When HfZr12Bi3 (Pmmm) is calculated with r2SCAN, the imaginary part of the dielectric constant due to interband transitions at 0.5 eV is 110, the imaginary part of the dielectric constant due to interband transitions at 0.75 eV is 67, the imaginary part of the dielectric constant due to interband transitions at 1 eV is 40, the imaginary part of the dielectric constant due to interband transitions at 1.25 eV is 28, the imaginary part of the dielectric constant due to interband transitions at 1.5 eV is 25 and the imaginary part of the dielectric constant due to interband transitions at 2 eV is 23.

We ran r2SCAN on V6AlAs (Pm-3) and found that its imaginary part of the dielectric constant due to interband transitions at 0.5 eV is 78, its imaginary part of the dielectric constant due to interband transitions at 0.75 eV is 47, its imaginary part of the dielectric constant due to interband transitions at 1 eV is 43, its imaginary part of the dielectric constant due to interband transitions at 1.25 eV is 43, its imaginary part of the dielectric constant due to interband transitions at 1.5 eV is 35 and its imaginary part of the dielectric constant due to interband transitions at 2 eV is 30.

When Nd2Re3Si5 (P4/mnc) is calculated with r2SCAN, the imaginary part of the dielectric constant due to interband transitions at 3 eV is 12 and the imaginary part of the dielectric constant due to interband transitions at 5 eV is 13.

We ran r2SCAN on the Na-Pd-Sn compound NaPd3Sn2 (P6mm) and found that its imaginary part of the dielectric constant due to interband transitions at 3 eV is 7.5 and its imaginary part of the dielectric constant due to interband transitions at 5 eV is 6.0.

When the Y-Hf-Ru compound YHf3Ru4 (R-3m) is calculated with r2SCAN, the imaginary part of the dielectric constant due to interband transitions at 0.5 eV is 16, the imaginary part of the dielectric constant due to interband transitions at 0.75 eV is 16, the imaginary part of the dielectric constant due to interband transitions at 1 eV is 13, the imaginary part of the dielectric constant due to interband transitions at 1.25 eV is 21, the imaginary part of the dielectric constant due to interband transitions at 1.5 eV is 28 and the imaginary part of the dielectric constant due to interband transitions at 2 eV is 20.

When the Pt-Ag-Au compound PtAg4Au (C2/m) is calculated with r2SCAN, the imaginary part of the dielectric constant due to interband transitions at 3 eV is 8.1 and the imaginary part of the dielectric constant due to interband transitions at 5 eV is 4.5.

When ScHf3S6 (C2/m) is calculated with r2SCAN, the imaginary part of the dielectric constant due to interband transitions at 0.5 eV is 5.3, the imaginary part of the dielectric constant due to interband transitions at 0.75 eV is 1.5, the imaginary part of the dielectric constant due to interband transitions at 1 eV is 4.9, the imaginary part of the dielectric constant due to interband transitions at 1.25 eV is 16, the imaginary part of the dielectric constant due to interband transitions at 1.5 eV is 7.9 and the imaginary part of the dielectric constant due to interband transitions at 2 eV is 2.3.

We ran r2SCAN on the Mg-Cu-In compound Mg2Cu3In3 (P63/mcm) and found that its imaginary part of the dielectric constant due to interband transitions at 0.5 eV is 101, its imaginary part of the dielectric constant due to interband transitions at 0.75 eV is 70, its imaginary part of the dielectric constant due to interband transitions at 1 eV is 44, its imaginary part of the dielectric constant due to interband transitions at 1.25 eV is 26, its imaginary part of the dielectric constant due to interband transitions at 1.5 eV is 36 and its imaginary part of the dielectric constant due to interband transitions at 2 eV is 27.

When YMgNi2In4 (Amm2) is calculated with r2SCAN, the imaginary part of the dielectric constant due to interband transitions at 0.5 eV is 70, the imaginary part of the dielectric constant due to interband transitions at 0.75 eV is 44, the imaginary part of the dielectric constant due to interband transitions at 1 eV is 40, the imaginary part of the dielectric constant due to interband transitions at 1.25 eV is 23, the imaginary part of the dielectric constant due to interband transitions at 1.5 eV is 20 and the imaginary part of the dielectric constant due to interband transitions at 2 eV is 21.

When ZrCoSi3 (zirconium cobalt silicide) (Cmmm) is calculated with r2SCAN, the imaginary part of the dielectric constant due to interband transitions at 3 eV is 17 and the imaginary part of the dielectric constant due to interband transitions at 5 eV is 14.

We ran r2SCAN on BaNiAs2 (barium nickel arsenide) (Cmcm) and found that its imaginary part of the dielectric constant due to interband transitions at 0.5 eV is 42, its imaginary part of the dielectric constant due to interband transitions at 0.75 eV is 34, its imaginary part of the dielectric constant due to interband transitions at 1 eV is 23, its imaginary part of the dielectric constant due to interband transitions at 1.25 eV is 18, its imaginary part of the dielectric constant due to interband transitions at 1.5 eV is 16 and its imaginary part of the dielectric constant due to interband transitions at 2 eV is 13.

We ran r2SCAN on the Ru-Rh-Pt compound RuRhPt2 (Cm) and found that its imaginary part of the dielectric constant due to interband transitions at 0.5 eV is 219, its imaginary part of the dielectric constant due to interband transitions at 0.75 eV is 181, its imaginary part of the dielectric constant due to interband transitions at 1 eV is 121, its imaginary part of the dielectric constant due to interband transitions at 1.25 eV is 70, its imaginary part of the dielectric constant due to interband transitions at 1.5 eV is 47 and its imaginary part of the dielectric constant due to interband transitions at 2 eV is 29.

We ran r2SCAN on LaAl4 (I4/mmm) and found that its imaginary part of the dielectric constant due to interband transitions at 3 eV is 19 and its imaginary part of the dielectric constant due to interband transitions at 5 eV is 7.2.

We ran r2SCAN on CaAg3Ge2 (calcium silver germanide) (Immm) and found that its imaginary part of the dielectric constant due to interband transitions at 3 eV is 12 and its imaginary part of the dielectric constant due to interband transitions at 5 eV is 6.3.

We ran r2SCAN on YPS (P4/nmm) and found that its imaginary part of the dielectric constant due to interband transitions at 3 eV is 3.9 and its imaginary part of the dielectric constant due to interband transitions at 5 eV is 10.

When the Sr-Au-In compound Sr3Au4In2 (C2/m) is calculated with r2SCAN, the imaginary part of the dielectric constant due to interband transitions at 0.5 eV is 75, the imaginary part of the dielectric constant due to interband transitions at 0.75 eV is 42, the imaginary part of the dielectric constant due to interband transitions at 1 eV is 30, the imaginary part of the dielectric constant due to interband transitions at 1.25 eV is 20, the imaginary part of the dielectric constant due to interband transitions at 1.5 eV is 16 and the imaginary part of the dielectric constant due to interband transitions at 2 eV is 14.

When the Ca-Pd-Zn-Ga compound Ca2Pd5Zn2Ga (P4/mbm) is calculated with r2SCAN, the imaginary part of the dielectric constant due to interband transitions at 0.5 eV is 41, the imaginary part of the dielectric constant due to interband transitions at 0.75 eV is 29, the imaginary part of the dielectric constant due to interband transitions at 1 eV is 45, the imaginary part of the dielectric constant due to interband transitions at 1.25 eV is 40, the imaginary part of the dielectric constant due to interband transitions at 1.5 eV is 23 and the imaginary part of the dielectric constant due to interband transitions at 2 eV is 11.

We ran r2SCAN on Ca2AlSi2 (calcium aluminum silicide) (P4/mbm) and found that its imaginary part of the dielectric constant due to interband transitions at 0.5 eV is 24, its imaginary part of the dielectric constant due to interband transitions at 0.75 eV is 16, its imaginary part of the dielectric constant due to interband transitions at 1 eV is 18, its imaginary part of the dielectric constant due to interband transitions at 1.25 eV is 22, its imaginary part of the dielectric constant due to interband transitions at 1.5 eV is 18 and its imaginary part of the dielectric constant due to interband transitions at 2 eV is 12.

When Y3InO (yttrium indium oxide) (P63/mmc) is calculated with r2SCAN, the imaginary part of the dielectric constant due to interband transitions at 0.5 eV is 24, the imaginary part of the dielectric constant due to interband transitions at 0.75 eV is 22, the imaginary part of the dielectric constant due to interband transitions at 1 eV is 22, the imaginary part of the dielectric constant due to interband transitions at 1.25 eV is 24, the imaginary part of the dielectric constant due to interband transitions at 1.5 eV is 21 and the imaginary part of the dielectric constant due to interband transitions at 2 eV is 12.

When the La-Cu-Zn compound LaCuZn2 (F-43m) is calculated with r2SCAN, the imaginary part of the dielectric constant due to interband transitions at 3 eV is 9.8 and the imaginary part of the dielectric constant due to interband transitions at 5 eV is 8.1.

We ran r2SCAN on the Zr-Pd-Ga compound Zr2PdGa3 (P63/mmc) and found that its imaginary part of the dielectric constant due to interband transitions at 0.5 eV is 59, its imaginary part of the dielectric constant due to interband transitions at 0.75 eV is 40, its imaginary part of the dielectric constant due to interband transitions at 1 eV is 35, its imaginary part of the dielectric constant due to interband transitions at 1.25 eV is 31, its imaginary part of the dielectric constant due to interband transitions at 1.5 eV is 22 and its imaginary part of the dielectric constant due to interband transitions at 2 eV is 18.

When the Ca-Au-Sn compound Ca2Au6Sn (P-3m1) is calculated with r2SCAN, the imaginary part of the dielectric constant due to interband transitions at 3 eV is 6.1 and the imaginary part of the dielectric constant due to interband transitions at 5 eV is 5.5.

When the Ca-Ag-In compound Ca2AgIn3 (Pmm2) is calculated with r2SCAN, the imaginary part of the dielectric constant due to interband transitions at 3 eV is 10 and the imaginary part of the dielectric constant due to interband transitions at 5 eV is 4.6.

When the Ba-Ag-Au compound Ba2Ag3Au (Fmmm) is calculated with r2SCAN, the imaginary part of the dielectric constant due to interband transitions at 0.5 eV is 25, the imaginary part of the dielectric constant due to interband transitions at 0.75 eV is 25, the imaginary part of the dielectric constant due to interband transitions at 1 eV is 14, the imaginary part of the dielectric constant due to interband transitions at 1.25 eV is 15, the imaginary part of the dielectric constant due to interband transitions at 1.5 eV is 20 and the imaginary part of the dielectric constant due to interband transitions at 2 eV is 11.